DFT results

Crystal; Space group; Case; Method; m_e* [mₑ]; measured
Li2PbO2; P-3m1; -; DFT-PBE; 0.63; -
PbZnGeSe4; I222; carriers: electrons; HSE06 with spin-orbit coupling where it matters; 0.24; -
SmCrS3; Pnma, orthorhombic; -; DFT (r2SCAN); 0.52; -
Tl2Mn2ThSe5; C2/m, monoclinic; -; DFT (r2SCAN); 3.29; -
strontia; P63/mmc, hexagonal; -; DFT (r2SCAN); 0.42; SrO (Fm-3m): electron mass 0.77 m_e (polaron, Hall mobility)
AsPTe2I2; P3m1, trigonal; -; DFT (r2SCAN); 0.59; -
Pb3SnSe3I2; P3m1, trigonal; -; r²SCAN+rVV10; 0.36; -
AgMgScCl6; P312, trigonal; -; r²SCAN+rVV10; 7.62; -